HSE06-D3(BJ)//r2SCAN+rVV10 with a CCSD(T) cluster correction predicts that the etch step (*O)3SiH + HF(g) + NH3(g) → (*O)3SiF + H2(g) + NH3(g) (HF replacing H, with NH3 as the proton's relay) on α-cristobalite SiO2(101) with 4.9 Si-H per nm² (1.63 nm² surface cell) (remark: r2SCAN+rVV10 missed its lab check on barriers; a higher saddle may lie on the way; the saddle covers only a later part of the step; the saddle covers only part of the step) has a reverse barrier from the adsorbed products of 1.74 eV. ωB97M-V//r2SCAN+rVV10 gives the reaction O-H* + InMe3 → O-InMe2* + CH4 (first ligand exchange) on OH-terminated anatase TiO2(001) with 4.7 terminal OH groups per nm² (1.28 nm² surface cell) (remark: r2SCAN+rVV10 missed its lab check on barriers; other bonds change too) a reverse barrier from the adsorbed products of 1.63 eV. HSE06-D3(BJ)//r2SCAN+rVV10 with a ωB97M-V cluster correction predicts that the etch step (*Si)Si(OH)3 + H2O(g) + H2O(g) → *SiH + H2O(g) + Si(OH)4(g) (H2O breaking the last Si-Si back bond, with a second H2O as the proton's relay; once the site has reacted with 2 H2O) on Si(111), with one H on each top Si atom (1.15 nm² cell) (remark: r2SCAN+rVV10 missed its lab check on barriers; may include the relief of strain in an etched pit) has an Ea,rev (from an intermediate) of 2.59 eV. HSE06 predicts that a Si DB backed by three Si atoms near the Si(001)/HfO2 interface (0.7 Å into the Si from interface 2, the lower (001) face of Si against HfO2, total charge 0, reaction: Si• + HCl → Si-Cl + H) (remark: one path at one site in one model; the bonds that change differ from those named; the released atom ends up bonded, not free; an end point may not be fully relaxed; the products have a lower arrangement; not checked against measurements) has an Ea,rev of 1.14 eV and a reaction energy ΔEr (EFS − EIS) of -1.00 eV. HISS predicts that oxygen vacancy (V_O) close to the interface between amorphous HfO2 and amorphous SiO2 (1.2 Å into the amorphous HfO2 from interface 1, total charge +2, reaction: H in the O vacancy + H on a nearby anion → the vacancy + H2) (remark: one path at one site in one model; an end point may not be fully relaxed; may include a change elsewhere in the stack; not checked against measurements) has an Ea,rev of 0.93 eV. HSE06-D3(BJ)//r2SCAN+rVV10 gives the ligand transfer Cl* + Zn(C2H5)2 → C2H5* + ZnCl(C2H5), which hands C2H5 to a top Co atom (originally bonded to 5 Cl) on CoCl2 (10-14) surface (1.49 nm² surface cell) (remark: r2SCAN+rVV10 missed its lab check on barriers; a lower path may exist; a spin crossing wasn't calculated; its electronic state is in doubt) a reverse barrier from the adsorbed products of -0.41 eV and an overall barrier including desorption (largest rise from any state to a later one) of 2.61 eV. HSE06-D3(BJ)//r2SCAN+rVV10 gives the reaction Si2H6(g) → SiH3* + SiH3* (dissociative adsorption; SiH3 goes to the C atom and SiH3 to the Si atom) at an atom of a step's edge and a top atom bonded to it (bare Si and bare C) on stepped 4H-SiC(000-1) surface with bilayer steps, H-terminated except at the reaction site (2.62 nm² surface cell) (remark: r2SCAN+rVV10 missed its lab check on barriers; other bonds change too; the product isn't quite the equation's) an Ea,rev of 1.02 eV. r2SCAN+rVV10 gives a •N=Si2 center near the Si3N4 interface with polar GaN surfaces (1.8 Å into the amorphous Si3N4 from interface 2, the N face, (000-1), of GaN against Si3N4, total charge 0, reaction: among the atoms of N• + H2, a step that breaks N-H and N-H and forms N-H) (remark: one path at one site in one model; a more direct path may be much lower; more than one step, with one saddle converged; the products have a lower arrangement; not checked against measurements) an Ea,rev of 0.12 eV. r2SCAN predicts that oxygen vacancy (V_O) close to the interface between amorphous Al2O3 and amorphous InGaZnO4 (2.4 Å into the amorphous InGaZnO4 from interface 1, total charge +1, reaction: H in the O vacancy → the vacancy + H on a nearby anion) (remark: one path at one site in one model; the products have a lower arrangement; not checked against measurements) has an Ea,rev of 0.94 eV. HSE06 predicts that an O vacancy near the interface of amorphous SiO2 on amorphous InGaZnO4 (model 2) (0.5 Å into the amorphous SiO2 from interface 2, total charge +2, reaction: H in the O vacancy + H on a nearby anion → the vacancy + H2) (remark: one path at one site in one model; not checked against measurements) has an Ea,rev of 0.58 eV. HISS gives oxygen vacancy (V_O) close to the interface between amorphous HfO2 and amorphous InGaZn4O7 (0.9 Å into the amorphous InGaZn4O7 from interface 2, total charge +2, reaction: H in the O vacancy + H on a nearby anion → the vacancy + H2) (remark: one path at one site in one model; the H2 is bound to the site; an end point may not be fully relaxed; the end is hardly a minimum; more than one step, with one saddle converged; no saddle lies above both ends; not checked against measurements) an Ea,rev of 0.00 eV. HSE06 gives a Si dangling bond (backed by three Si, a centre of the Pb family) near the interface of Si(001) surface covered with Si2N2O (0.8 Å into the Si from interface 1, total charge 0, reaction: Si• + HF → Si-F + H) (remark: one path at one site in one model; the released atom ends up bonded, not free; an end point may not be fully relaxed; not checked against measurements) an Ea,rev of 1.83 eV. RPBE//r2SCAN+rVV10 predicts that the etch step *AlF3 + HCl(g) → *AlF3-Cl + H (on 1 O) (HCl splitting its H-Cl bond) on fluorinated α-Al2O3(0001), with 15.3 bridging F per nm² (1.37 nm² surface cell) (remark: not checked against measurements; a lower path may exist; a surface atom is also pulled from its site; the reacting atom has left the lattice) has a reverse reaction barrier of 4.54 eV. HSE06 predicts that V_N near the Si3N4/Si(001) interface (0.1 Å into the Si from interface 1, total charge +2, reaction: H in the N vacancy → the vacancy + H on a nearby anion) (remark: one path at one site in one model; the products have a lower arrangement; not checked against measurements) has an Ea,rev of 1.32 eV and a reaction energy ΔEr (EFS − EIS) of 1.08 eV. HSE06 predicts that a Ge dangling bond (backed by three Ge) near the interface of GeO2 on Ge(001) (0.9 Å into the Ge from interface 1, total charge +1, reaction: Ge-H + H in a bond of the channel → bare Ge + H2) (remark: one path at one site in one model; an end point may not be fully relaxed; more than one step, with one saddle converged; the path dips below its end; not checked against measurements) has an Ea,rev of 0.83 eV. r2SCAN predicts that oxygen vacancy (V_O) close to the interface between amorphous HfO2 and amorphous InGaZnO4 (0.0 Å into the amorphous HfO2 from interface 1, total charge +2, reaction: H in the O vacancy + H on a nearby anion → the vacancy + H2) (remark: one path at one site in one model; may include a change elsewhere in the stack; the products have a lower arrangement; not checked against measurements) has an Ea,rev of 0.63 eV and a reaction energy ΔEr (EFS − EIS) of 0.54 eV. HSE06 predicts that oxygen vacancy (V_O) close to the interface between amorphous Al2O3 and amorphous In3GaZn2O8 (1.3 Å into the amorphous Al2O3 from interface 1, total charge +1, reaction: H in the O vacancy → the vacancy + H on a nearby anion) (remark: one path at one site in one model; an end point may not be fully relaxed; not checked against measurements) has an Ea,rev of 1.13 eV. HSE06 predicts that a Si dangling bond (backed by three Si) near the interface of HfO2/SiO2 on Si(001) (0.6 Å into the Si from interface 4, the lower (001) face of Si against SiO2, total charge 0, reaction: Si• + HF → Si-F + H) (remark: one path at one site in one model; the released atom ends up bonded, not free; not checked against measurements) has an Ea,rev of 1.30 eV. r2SCAN gives a Si dangling bond (backed by three O) near the interface of SiO2 on Si0.75Ge0.25(001) strained to Si (3.6 Å into the amorphous SiO2 from interface 2, total charge 0, reaction: Si-H + H2O → Si-OH + H2) (remark: one path at one site in one model; the products have a lower arrangement; not checked against measurements) an Ea,rev of 2.00 eV and a reaction energy ΔEr (EFS − EIS) of -0.49 eV. RPBE//r2SCAN+rVV10 predicts that the etch step PF3(g) → F (on 1 Zr) + PF2 (on 1 O and 2 Zr) (PF3 breaking its P-F bond) on clean (-111) face of ZrO2 in the monoclinic phase (1.33 nm² surface cell) (remark: not checked against measurements; the path starts from an adduct; the saddle covers only a later part of the step; the saddle covers only part of the step) has an Ea,rev of 0.18 eV. RPBE//r2SCAN+rVV10 gives the etch step (*N)2(*NH)Hf(NH2) + HF(g) + H2O(g) → (*N)2(*NH)HfF + H2O(g) + NH3(g) (HF replacing NH2, with H2O as the proton's relay; Hf in place of the reacting Si atom; the site also has a dative bond to *NH) on β-Si3N4(0001) with 6.0 NH2 and 6.0 NH per nm² (1.50 nm² cell) (remark: r2SCAN+rVV10 missed its lab check on barriers; a barrierless path may exist; a higher saddle may lie on the way; the saddle covers only a later part of the step; the saddle covers only part of the step; the saddle may be that of another motion) a reverse barrier from the adsorbed products of 0.35 eV. HSE06 predicts that a regular Ga-O bond near the interface of amorphous HfO2 on amorphous InGa3Zn2O8 (1.6 Å into the amorphous InGa3Zn2O8 from interface 2, total charge 0, reaction: among the atoms of Ga-O + H2, a step that breaks Ga-O, In-O, In-O, Hf-O, Hf-H and H-H and forms In-H, O-Hf and O-H) (remark: one path at one site in one model; a more direct path may be much lower; the products have a lower arrangement; not checked against measurements) has an Ea,rev of 0.24 eV. r2SCAN+rVV10 predicts that a regular Al-Sn bond near the interface of amorphous Al2O3 on SnO(001) (0.7 Å into the SnO from interface 1, total charge 0, reaction: Al-Sn + H2O → Al-OH + H-Sn) (remark: one path at one site in one model; an end point may not be fully relaxed; not checked against measurements) has an Ea,rev of 1.51 eV. r2SCAN gives the As_2O≡Ga• defect near the interface of Al2O3 on cation-ended In0.5Ga0.5As(001) (0.5 Å into the In0.5Ga0.5As from interface 2, the lower cation-terminated (001) face of In0.5Ga0.5As against Al2O3, total charge 0, reaction: among the atoms of Ga• + HF, a step that breaks In-As, In-F, Al-O and O-H and forms Ga-F, In-H and Al-F) (remark: one path at one site in one model; a more direct path may be much lower; the products have a lower arrangement; not checked against measurements) an Ea,rev of 0.28 eV.